Simulation summary

| compound | system | method | remark | binding energy relative to interstitial H 5.8 Å into amorphous HfO$_2$, bound positive, Fermi level at the amorphous HfO$_2$ conduction band edge [eV] |
|---|---|---|---|---|
| an O vacancy with added H near the interface of amorphous HfO2 on amorphous Al2O3 | 1.9 Å into the amorphous HfO2 from interface 1 | DFT (r2SCAN) | one site in one model; not checked against measurements | 0.17 |